Computed values

Formula; System; Functional; Remark; Result
hcp Ru(0001) / about 10 Å of melt-quenched Ta2N / hcp Ru(0001) junction; min. energy over 3 small samples, stack read from bottom to top, orientation relationship: close-packed rows parallel; LAK + Landauer transport; "the same calculation in r2SCAN missed its lab check on sharp joins of pure metals; a learned potential made the glass; the film is partly ordered"; "specific resistance 3.48 fΩ m²; average probability of electron reflection 85.5 %; Landauer–Büttiker conductance per unit area 0.2456 ×10¹⁵ S/m²"
Σ59 (553)[1-10] symmetric tilt grain boundary in fcc Ag; -; LAK + Landauer transport; the same calculation in r2SCAN missed its lab check; "specific resistance 0.198 fΩ m²; average probability of electron reflection 14.7 %; Landauer–Büttiker conductance per unit area 0.7467 ×10¹⁵ S/m²"
Σ5 (430)/(100)[001] asymmetric tilt grain boundary in CsCl-type RuAl; -; LAK + Landauer transport; the same calculation in r2SCAN missed its lab check on pure metals' clean boundaries; "specific resistance 2.16 fΩ m²; 1 − T̄ for electrons incident from the (430) grain (T̄ = mean transmission probability) 74.8 %; 1 − T̄ for electrons incident from the (100) grain (T̄ = mean transmission probability) 72.9 %; Landauer–Büttiker conductance per unit area 0.3411 ×10¹⁵ S/m²"
two hcp ruthenium(0001) electrodes joined by 7 chlorine atoms per square nanometre; sequence from the lowest layer up, close-packed atomic rows parallel to each other; r2SCAN + Landauer transport; "this method missed its lab check on sharp joins of pure metals; an idealized interface"; "specific resistance 0.953 fΩ m²; average probability of electron reflection 61.8 %; Landauer–Büttiker conductance per unit area 0.6483 ×10¹⁵ S/m²"
NiSi (110) twin boundary (MnP type); -; r2SCAN + Landauer transport; this method missed its lab check on pure metals' clean boundaries; "specific resistance 1.17 fΩ m²; average probability of electron reflection 41.4 %; Landauer–Büttiker conductance per unit area 0.3545 ×10¹⁵ S/m²"
superlattice intrinsic stacking fault on (1 1 1) with displacement vector 1/3[-1 -1 2] in L12 Al3Sc; -; PBEsol + Landauer transport; the same calculation in r2SCAN missed its lab check on pure metals' clean boundaries; "specific resistance 0.614 fΩ m²; average probability of electron reflection 25.1 %; Landauer–Büttiker conductance per unit area 0.4095 ×10¹⁵ S/m²"
the asymmetric 8.9° tilt grain boundary about [111], (0 1 -1)/(1 5 -6) in fcc Rh; -; LAK + Landauer transport; "the same calculation in r2SCAN missed its lab check; a lower structure may exist"; "specific resistance 0.169 fΩ m²; 1 − T̄ for electrons incident from the (0 1 -1) grain (T̄ = mean transmission probability) 27.9 %; 1 − T̄ for electrons incident from the (1 5 -6) grain (T̄ = mean transmission probability) 28.7 %; Landauer–Büttiker conductance per unit area 1.679 ×10¹⁵ S/m²"
(323) twinning boundary of C11b MoSi2; -; r2SCAN + Landauer transport; "this method missed its lab check on pure metals' clean boundaries; sensitive to the cell, as the crystal has few channels"; "specific resistance 20.3 fΩ m²; average probability of electron reflection 71.4 %; Landauer–Büttiker conductance per unit area 0.03527 ×10¹⁵ S/m²"
TiB2 (21-32) twin boundary (AlB2 type); -; LAK + Landauer transport; the same calculation in r2SCAN missed its lab check on pure metals' clean boundaries; "specific resistance 3.12 fΩ m²; average probability of electron reflection 52.0 %; Landauer–Büttiker conductance per unit area 0.1666 ×10¹⁵ S/m²"
Σ9 (111)/(-1-15)[1-10] asymmetric tilt grain boundary in fluorite CoSi2; -; PBEsol + Landauer transport; the same calculation in r2SCAN missed its lab check on pure metals' clean boundaries; "specific resistance 1.67 fΩ m²; 1 − T̄ for electrons incident from the (111) grain (T̄ = mean transmission probability) 58.4 %; 1 − T̄ for electrons incident from the (-1-15) grain (T̄ = mean transmission probability) 57.1 %; Landauer–Büttiker conductance per unit area 0.3459 ×10¹⁵ S/m²"
Σ5 (210) twin boundary in B20 CoSi; -; r2SCAN + Landauer transport; "this method missed its lab check on pure metals' clean boundaries; sensitive to the cell, as the crystal has few channels; may not be converged"; "specific resistance 50.4 fΩ m²; average probability of electron reflection 76.9 %; Landauer–Büttiker conductance per unit area 0.01525 ×10¹⁵ S/m²"
Σ9 (111)/(-1-15)[1-10] asymmetric tilt grain boundary in bcc Ta; -; PBEsol + SOC + Landauer transport; "the same calculation in r2SCAN missed its lab check; may depend on the cell's size"; "specific resistance 1.03 fΩ m²; 1 − T̄ for electrons incident from the (111) grain (T̄ = mean transmission probability) 64.1 %; 1 − T̄ for electrons incident from the (-1-15) grain (T̄ = mean transmission probability) 65.0 %; Landauer–Büttiker conductance per unit area 0.6297 ×10¹⁵ S/m²"
rock-salt TiC(001) / hcp Ru(0001) junction; written bottom/top, 10:15 surface unit cells matched, mismatch strain up to 1.3%, each crystal twisted by 4° from the previous one (close-packed rows); LAK + Landauer transport; "the same calculation in r2SCAN missed its lab check on sharp joins of pure metals; an idealized interface"; "specific resistance 5.64 fΩ m²; average reflection probability for electrons incident from the lower TiC 56.9 %; average probability that an electron coming from the upper Ru is reflected 92.2 %; Landauer–Büttiker conductance per unit area 0.1321 ×10¹⁵ S/m²"
fcc gold(111) / fcc copper(111); written bottom/top, 3:4 surface unit cells matched, mismatch strain up to 0.1%, each crystal twisted by 30° from the previous one (close-packed rows); PBEsol + Landauer transport; "the same calculation in r2SCAN missed its lab check; an idealized interface"; "specific resistance 0.259 fΩ m²; mean electron reflection probability for incidence from the lower Au 8.49 %; average probability that an electron coming from the upper Cu is reflected 31.2 %; Landauer–Büttiker conductance per unit area 0.7668 ×10¹⁵ S/m²"
rock-salt TiN(001) / hcp Ru(0001) junction; written bottom/top, 11:16 surface unit cells matched, mismatch strain up to 1.5%, each crystal twisted by 4° from the previous one (close-packed rows); r2SCAN + Landauer transport; "this method missed its lab check on sharp joins of pure metals; an idealized interface; a lower structure may exist"; "specific resistance 1.09 fΩ m²; average reflection probability for electrons incident from the lower TiN 51.3 %; average probability that an electron coming from the upper Ru is reflected 67.7 %; Landauer–Büttiker conductance per unit area 0.5469 ×10¹⁵ S/m²"
(213) twin boundary in θ-CuAl2; -; PBEsol + Landauer transport; "the same calculation in r2SCAN missed its lab check on pure metals' clean boundaries; may include another fault beside the boundary"; "specific resistance 0.593 fΩ m²; average probability of electron reflection 37.8 %; Landauer–Büttiker conductance per unit area 0.6383 ×10¹⁵ S/m²"
hcp Ru(0001) / P63/mmc Al3Ir(11-20) junction; written bottom/top, 17:2 surface unit cells matched, mismatch strain up to 2.5%, each crystal twisted by 9° from the previous one (close-packed rows); LAK + Landauer transport; "the same calculation in r2SCAN missed its lab check on sharp joins of pure metals; an idealized interface; sensitive to the cell, as the crystal has few channels"; "specific resistance 6.33 fΩ m²; mean electron reflection probability for incidence from the lower Ru 93.5 %; mean R for electrons entering the interface from the upper Al3Ir 44.5 %; Landauer–Büttiker conductance per unit area 0.1089 ×10¹⁵ S/m²"
the (10-14) twin boundary in WC-type MoP; -; PBEsol + Landauer transport; "the same calculation in r2SCAN missed its lab check on pure metals' clean boundaries; a lower structure may exist"; "specific resistance 1.72 fΩ m²; average probability of electron reflection 56.2 %; Landauer–Büttiker conductance per unit area 0.3271 ×10¹⁵ S/m²"
the Σ51 (551)[1-10] symmetric tilt grain boundary in rock-salt TaC; -; PBEsol + Landauer transport; the same calculation in r2SCAN missed its lab check on pure metals' clean boundaries; "specific resistance 0.899 fΩ m²; average probability of electron reflection 49.5 %; Landauer–Büttiker conductance per unit area 0.5506 ×10¹⁵ S/m²"
Σ11 (113)[1-10] symmetric tilt grain boundary in fluorite NiSi2; -; LAK + Landauer transport; the same calculation in r2SCAN missed its lab check on pure metals' clean boundaries; "specific resistance 3.69 fΩ m²; average probability of electron reflection 65.8 %; Landauer–Büttiker conductance per unit area 0.1782 ×10¹⁵ S/m²"
bcc W(110) / Si-terminated fluorite CoSi2(111) junction; written bottom/top, 12:7 surface unit cells matched, mismatch strain up to 1.4%, each crystal twisted by 24° from the previous one (close-packed rows); r2SCAN + Landauer transport; "this method missed its lab check on sharp joins of pure metals; an idealized interface"; "specific resistance 2.31 fΩ m²; mean electron reflection probability for incidence from the lower W 64.8 %; mean R for electrons entering the interface from the upper CoSi2 65.6 %; Landauer–Büttiker conductance per unit area 0.2823 ×10¹⁵ S/m²"
the fcc Rh(111) / about 10 Å of melt-quenched Ti3SiN4 / fcc Rh(111) junction; the lowest in energy of 3 small samples, listed from the bottom up, close-packed rows parallel, the two leads aligned; r2SCAN + Landauer transport; "this method missed its lab check on sharp joins of pure metals; a learned potential made the glass"; "specific resistance 9.96 fΩ m²; average probability of electron reflection 95.7 %; Landauer–Büttiker conductance per unit area 0.09602 ×10¹⁵ S/m²"
the fcc Rh(111) / CsCl-type IrAl(110) junction; listed from the bottom up, matched at 10:5 surface cells, strained by up to 2.7%, close-packed rows parallel; PBEsol + SOC + Landauer transport; "the same calculation in r2SCAN missed its lab check on sharp joins of pure metals; an idealized interface"; "specific resistance 4.83 fΩ m²; mean electron reflection probability for incidence from the lower Rh 93.0 %; mean R for electrons entering the interface from the upper IrAl 51.5 %; Landauer–Büttiker conductance per unit area 0.1496 ×10¹⁵ S/m²"
Σ75 (7-51)[11-2] symmetric tilt grain boundary in fcc Al; -; LAK + Landauer transport; the same calculation in r2SCAN missed its lab check; "specific resistance 0.376 fΩ m²; average probability of electron reflection 33.7 %; Landauer–Büttiker conductance per unit area 0.8975 ×10¹⁵ S/m²"